DFT results

formula  space group  theory  net magnetic moment μ [μ_B/atom]
NiCoF5  C2  r2SCAN+U  0.00
hexagonal U2Mo  -  GGA-PBE  0.00